Computed values

Sb3GaN2As2 [Cmm2], in the In3GaN2As2 lattice by DFT-PBEsol => D(E) averaged from about 0.2 eV below to about 0.2 eV above E_F 0.321 states/eV per atom